Simulation summary

Fe3Al2 in Fdd2, (100) surface, 8.6 Å film; PBEsol (remark: doubtful: the cells may differ in a second way, such as a distortion that only some of them made, so their differences needn't come from the stated change); surface energy: 1.9 J/m2
Sc6NiZn5 intermetallic in Cmmm, no. 65, (010) facet, thickness t = 13.9 Å; r²SCAN; surface energy: 1.4 J/m2
Pd8AuZn2 in C2/m, (100) surface, 13.1 Å film; HSE06 (remark: doubtful: it includes the strain energy of another functional's geometry); surface energy: 1.5 J/m2
Ge9C in Cm, (010) surface, 7.7 Å film; PBEsol; surface energy: 0.9 J/m2
Zr2TiGa2 intermetallic in P4/mbm, no. 127, (101) facet, thickness t = 5.0 Å; r²SCAN (remark: doubtful); surface energy: 2.0 J/m2
Ca2O2Cl3 in C2/m, (010) surface, 6.0 Å film; HSE06 (remark: doubtful: it includes the strain energy of another functional's geometry); surface energy: 0.4 J/m2
Fe2Ga3 intermetallic in P-3m1, no. 164, (0001) facet, thickness t = 4.9 Å; MACE-MPA-0 (machine-learned potential); surface energy: 1.4 J/m2
MnNi3 intermetallic in P63/mmc, no. 194, (0001) facet, thickness t = 4.0 Å; r²SCAN; surface energy: 2.1 J/m2
C2MoN2Zr3(010) in Cm, no. 8, thickness t = 6.4 Å; HSE06 (remark: doubtful: it includes the strain energy of another functional's geometry); surface energy: 2.8 J/m2
AuSbTe(110) in C2/c, no. 15, thickness t = 8.4 Å; PBEsol; surface energy: 0.3 J/m2
Ir2PtGe4 in C2/m, (001) surface, 16.9 Å film; r²SCAN; surface energy: 1.5 J/m2
YAl intermetallic in Cmcm, no. 63, (001) facet, thickness t = 11.0 Å; r²SCAN (remark: doubtful: it includes the strain energy of another functional's geometry); surface energy: 1.2 J/m2
Ta5Mo4 intermetallic in I4/mmm, no. 139, (100) facet, thickness t = 14.5 Å; PET-OMat-S (machine-learned potential); surface energy: 3.3 J/m2
barium indium telluride BaIn2Te4 in I422, no. 97, (100) facet, thickness t = 4.2 Å; HSE06; surface energy: 0.2 J/m2
MnRh5In4 in P4/mmm, (101) surface, 9.3 Å film; r²SCAN; surface energy: 2.0 J/m2
PdGa3 in Cmcm, (100) surface, 5.1 Å film; r2SCAN+SOC (remark: doubtful: it includes the strain energy of another functional's geometry); surface energy: 0.9 J/m2
ScMo2Al4 in I4/mmm, (101) surface, 8.2 Å film; r²SCAN; surface energy: 1.9 J/m2
TaMoN in Cm, (010) surface, 7.3 Å film; HSE06 (remark: doubtful: it includes the strain energy of another functional's geometry); surface energy: 2.9 J/m2
Pd4Cu3Sn2 intermetallic in C2/m, no. 12, (001) facet, thickness t = 15.9 Å; HSE06 (remark: doubtful: it includes the strain energy of another functional's geometry); surface energy: 1.4 J/m2
CaO6PdSe(11-20) in P312, no. 149, thickness t = 7.5 Å; MACE-MPA-0 (machine-learned potential); surface energy: 1.0 J/m2
magnesium tin phosphide MgSnP in P4/nmm, no. 129, (100) facet, thickness t = 13.1 Å; PBEsol; surface energy: 0.5 J/m2
calcium niobium oxide CaNbO3 in R3c, no. 161, (11-20) facet, thickness t = 5.6 Å; BEEF-vdW (remark: doubtful: it includes the strain energy of another functional's geometry); surface energy: 1.1 J/m2
barium tin phosphide Ba4SnP in P4/mmm, no. 123, (101) facet, thickness t = 9.1 Å; MACE-MPA-0 (machine-learned potential); surface energy: 0.2 J/m2
Ba2PN3 in P-1, (001) surface, 6.3 Å film; r²SCAN; surface energy: 0.7 J/m2
SrSnS2 in P21/m, (010) surface, 8.3 Å film; HSE06 (remark: doubtful: it includes the strain energy of another functional's geometry); surface energy: 0.3 J/m2
magnesium mercury zinc selenide Mg2HgZn2Se5 in R3m, no. 160, (11-20) facet, thickness t = 4.1 Å; PBEsol; surface energy: 0.3 J/m2
calcium iridium boride CaIr2B2 in Fddd, no. 70, (010) facet, thickness t = 4.6 Å; r2SCAN+SOC; surface energy: 1.9 J/m2
Al2GaInP2Sb2(010) in Cm, no. 8, thickness t = 6.2 Å; PBEsol+D3(BJ) (remark: doubtful: it includes the strain energy of another functional's geometry); surface energy: 0.8 J/m2
lanthanum copper phosphide LaCu3P2 in C2/m, no. 12, (100) facet, thickness t = 13.2 Å; MACE-MPA-0 (machine-learned potential); surface energy: 1.3 J/m2
Au6Cu3Ga2 intermetallic in P-1, no. 2, (100) facet, thickness t = 4.6 Å; LDA (remark: doubtful: it includes the strain energy of another functional's geometry); surface energy: 1.5 J/m2
Pt2Te in P63/mmc, (0001) surface, 8.7 Å film; HSE06 (remark: doubtful: it includes the strain energy of another functional's geometry); surface energy: 1.9 J/m2
Ti3In in Pmmn, (001) surface, 10.5 Å film; r²SCAN; surface energy: 1.7 J/m2